Task: estimate the r²SCAN+U result for NaCuO2 (space group Amm2).
Answer: modulus of rigidity (G) 27 GPa and Young's modulus E 72 GPa